At the r2SCAN meta-GGA level, P6 Sc5 Y1 (C2/m, No. 12) shows an elastic constant (C44) of 79.6 GPa, an elastic constant (C55) of 79.3 GPa, an elastic constant (C66) of 66.8 GPa, an elastic constant (C15) of -17.4 GPa, an elastic constant (C25) of 17.2 GPa and an elastic constant (C35) of 0.0 GPa.
At the r2SCAN meta-GGA level, C1 Ge1 Ti3 (Cmcm, No. 63) shows an elastic constant (C44) of 115 GPa, an elastic constant (C55) of 131 GPa and an elastic constant (C66) of 145 GPa.
According to r2SCAN meta-GGA, Sr2Rh4CuSn3 (P-4m2) has an elastic constant (C11) of 139 GPa, an elastic constant (C12) of 69.0 GPa, an elastic constant (C13) of 91.2 GPa, an elastic constant (C33) of 144 GPa, an elastic constant (C44) of 35.1 GPa and an elastic constant (C66) of 36.9 GPa.
According to r2SCAN meta-GGA, B1 Pd4 (C2/c, No. 15) has an elastic constant (C11) of 228 GPa, an elastic constant (C12) of 149 GPa, an elastic constant (C13) of 138 GPa, an elastic constant (C22) of 234 GPa, an elastic constant (C23) of 145 GPa and an elastic constant (C33) of 212 GPa.
According to r2SCAN meta-GGA, BaSnO3 (P21/c) has an elastic constant (C46) of -12.9 GPa.
According to r2SCAN meta-GGA, Ga8 La3 Mg3 (Immm, No. 71) has an elastic constant (C44) of 40.9 GPa, an elastic constant (C55) of 51.7 GPa and an elastic constant (C66) of 63.0 GPa.
According to r2SCAN meta-GGA, Ba5SrZn4 (P4/mmm) has an elastic constant (C11) of 37.3 GPa, an elastic constant (C12) of 8.6 GPa, an elastic constant (C13) of 9.8 GPa, an elastic constant (C33) of 31.5 GPa, an elastic constant (C44) of 12.4 GPa and an elastic constant (C66) of 12.9 GPa.
At the r2SCAN+rVV10 level, La2 Sr1 Te3 (P3̄m1, No. 164) shows an elastic constant (C11) of 81.4 GPa, an elastic constant (C12) of 28.2 GPa, an elastic constant (C13) of 40.4 GPa, an elastic constant (C33) of 71.0 GPa, an elastic constant (C44) of 43.2 GPa and an elastic constant (C14) of 20.8 GPa.
At the r2SCAN meta-GGA level, S4 Se4 Si1 V4 (F4̄3m, No. 216) shows an elastic constant (C11) of 98.0 GPa, an elastic constant (C12) of 33.0 GPa and an elastic constant (C44) of 46.7 GPa.
According to r2SCAN+rVV10, C₁₆H₂₀Cl₂CuN₄O₁₀ (P1̄, No. 2) has an elastic constant (C44) of 8.1 GPa, an elastic constant (C55) of 7.9 GPa, an elastic constant (C66) of 9.0 GPa, an elastic constant (C14) of 0.8 GPa, an elastic constant (C15) of -2.6 GPa and an elastic constant (C16) of 3.4 GPa.
According to r2SCAN+rVV10, MnNbSe4 (C2/m) has an elastic constant (C11) of 42.6 GPa, an elastic constant (C12) of 22.9 GPa, an elastic constant (C13) of 24.0 GPa, an elastic constant (C22) of 103 GPa, an elastic constant (C23) of 19.1 GPa and an elastic constant (C33) of 76.1 GPa.
At the r2SCAN meta-GGA level, O4 Pd1 Te1 (P2₁/c, No. 14) shows an elastic constant (C11) of 208 GPa, an elastic constant (C12) of 129 GPa, an elastic constant (C13) of 129 GPa, an elastic constant (C22) of 199 GPa, an elastic constant (C23) of 126 GPa and an elastic constant (C33) of 323 GPa.
At the r2SCAN meta-GGA level, Pd13 Se2 (P1̄, No. 2) shows an elastic constant (C11) of 213 GPa, an elastic constant (C12) of 136 GPa, an elastic constant (C13) of 134 GPa, an elastic constant (C22) of 185 GPa, an elastic constant (C23) of 129 GPa and an elastic constant (C33) of 132 GPa.
At the r2SCAN+rVV10 level, Se4 Sn2 Zn1 (C2, No. 5) shows an elastic constant (C11) of 50.6 GPa, an elastic constant (C12) of 22.9 GPa, an elastic constant (C13) of 17.5 GPa, an elastic constant (C22) of 28.9 GPa, an elastic constant (C23) of 26.1 GPa and an elastic constant (C33) of 95.2 GPa.
According to r2SCAN meta-GGA, Ca4Pd3 (R-3m) has an elastic constant (C11) of 72.5 GPa, an elastic constant (C12) of 33.2 GPa, an elastic constant (C13) of 34.2 GPa, an elastic constant (C33) of 64.3 GPa, an elastic constant (C44) of 25.9 GPa and an elastic constant (C14) of 6.8 GPa.
At the r2SCAN meta-GGA level, Ag1 Ga1 O4 Pt1 (Imma, No. 74) shows an elastic constant (C44) of 64.8 GPa, an elastic constant (C55) of 40.7 GPa and an elastic constant (C66) of 30.1 GPa.
According to r2SCAN+U, B1 Na2 O5 U1 (Cmcm, No. 63) has an elastic constant (C11) of 78.1 GPa, an elastic constant (C12) of 22.3 GPa, an elastic constant (C13) of 33.5 GPa, an elastic constant (C22) of 240 GPa, an elastic constant (C23) of 64.0 GPa and an elastic constant (C33) of 245 GPa.
According to r2SCAN meta-GGA, Cl3 O7 Pr3 Si2 (P2₁, No. 4) has an elastic constant (C44) of 47.5 GPa, an elastic constant (C55) of 51.6 GPa, an elastic constant (C66) of 44.3 GPa, an elastic constant (C15) of -2.3 GPa, an elastic constant (C25) of 3.6 GPa and an elastic constant (C35) of 2.1 GPa.
At the r2SCAN+rVV10 level, C₁₆H₁₂Cd₃N₂O₁₆ (P1̄, No. 2) shows an elastic constant (C45) of 5.9 GPa, an elastic constant (C46) of -3.0 GPa and an elastic constant (C56) of 0.5 GPa.
According to r2SCAN meta-GGA, Al1 N1 O1 Zn1 (Pmc2₁, No. 26) has an elastic constant (C11) of 298 GPa, an elastic constant (C12) of 126 GPa, an elastic constant (C13) of 98.5 GPa, an elastic constant (C22) of 264 GPa, an elastic constant (C23) of 83.9 GPa and an elastic constant (C33) of 286 GPa.
According to r2SCAN+rVV10, C₁₁H₁₁BF₂O₃S (P1̄, No. 2) has an elastic constant (C11) of 20.2 GPa, an elastic constant (C12) of 8.5 GPa, an elastic constant (C13) of 13.2 GPa, an elastic constant (C22) of 16.9 GPa, an elastic constant (C23) of 8.2 GPa and an elastic constant (C33) of 28.7 GPa.
At the r2SCAN meta-GGA level, F7 La1 Sn1 (P2₁/c, No. 14) shows an elastic constant (C11) of 79.3 GPa, an elastic constant (C12) of 21.3 GPa, an elastic constant (C13) of 34.7 GPa, an elastic constant (C22) of 44.5 GPa, an elastic constant (C23) of 30.2 GPa and an elastic constant (C33) of 74.2 GPa.
According to r2SCAN meta-GGA, Gd1 O9 Ta3 (Pnma, No. 62) has an elastic constant (C11) of 368 GPa, an elastic constant (C12) of 99.9 GPa, an elastic constant (C13) of 127 GPa, an elastic constant (C22) of 439 GPa, an elastic constant (C23) of 57.5 GPa and an elastic constant (C33) of 306 GPa.
At the r2SCAN meta-GGA level, Al2 Cu1 Mg1 Pd2 Y3 (Amm2, No. 38) shows an elastic constant (C44) of 34.1 GPa, an elastic constant (C55) of 51.0 GPa and an elastic constant (C66) of 53.2 GPa.
According to r2SCAN meta-GGA, Mo2 V3 W3 (Immm, No. 71) has an elastic constant (C11) of 432 GPa, an elastic constant (C12) of 181 GPa, an elastic constant (C13) of 173 GPa, an elastic constant (C22) of 372 GPa, an elastic constant (C23) of 232 GPa and an elastic constant (C33) of 394 GPa.
According to r2SCAN meta-GGA, Al15 Ba2 Mg2 (R3̄m, No. 166) has an elastic constant (C11) of 116 GPa, an elastic constant (C12) of 36.1 GPa, an elastic constant (C13) of 35.8 GPa, an elastic constant (C33) of 100 GPa, an elastic constant (C44) of 29.2 GPa and an elastic constant (C14) of -5.0 GPa.
At the r2SCAN meta-GGA level, Pt3Cu2Zn4 (C2/m) shows an elastic constant (C46) of -0.6 GPa.
According to r2SCAN+rVV10, C₈H₆Br₂CuN₂ (C2/m, No. 12) has an elastic constant (C11) of 19.5 GPa, an elastic constant (C12) of 12.1 GPa, an elastic constant (C13) of 12.3 GPa, an elastic constant (C22) of 106 GPa, an elastic constant (C23) of 19.1 GPa and an elastic constant (C33) of 26.8 GPa.
At the r2SCAN meta-GGA level, Fe2 Mg1 Rh3 (P4/mmm, No. 123) shows an elastic constant (C11) of 302 GPa, an elastic constant (C12) of 132 GPa, an elastic constant (C13) of 116 GPa, an elastic constant (C33) of 263 GPa, an elastic constant (C44) of 109 GPa and an elastic constant (C66) of 111 GPa.
At the r2SCAN+rVV10 level, SrPrCuSe3 (Pnma) shows an elastic constant (C11) of 101 GPa, an elastic constant (C12) of 22.6 GPa, an elastic constant (C13) of 36.8 GPa, an elastic constant (C22) of 112 GPa, an elastic constant (C23) of 33.2 GPa and an elastic constant (C33) of 64.5 GPa.
According to r2SCAN meta-GGA, As4 Cu2 Fe2 Sr3 (P2/c, No. 13) has an elastic constant (C44) of 46.3 GPa, an elastic constant (C55) of 37.6 GPa, an elastic constant (C66) of 35.8 GPa, an elastic constant (C15) of -2.3 GPa, an elastic constant (C25) of 8.2 GPa and an elastic constant (C35) of -4.0 GPa.
At the r2SCAN meta-GGA level, Ga4 Ir1 Sr1 (Pmma, No. 51) shows an elastic constant (C44) of 56.8 GPa, an elastic constant (C55) of 24.6 GPa and an elastic constant (C66) of 62.5 GPa.